Calculated properties

According to r²SCAN, Fe₂Co₃Ge [Immm] has a mass density of 8.62 g/cm^3, an E_hull (compound itself excluded from the hull) of 4 meV/atom, an atomisation energy per atom of 4.77 eV per atom and a Fermi-level density of states of 0.19 per eV per atom.